First-principles data

Calculations on interstitial hydrogen near the interface of SiO₂ with Si₀.₇₅Ge₀.₂₅(110) pseudomorphically strained to Si (8.5 Å into the Si0.75Ge0.25 from interface 2, bonded to 2 Si at charge +1, bonded to 1 Si at charge -1) with DFT-r2SCAN (remark: one site in one model; the same calculation in HSE06 missed its lab check) yield a +1/-1 CTL relative to the Si₀.₇₅Ge₀.₂₅ VBM of 0.27 eV.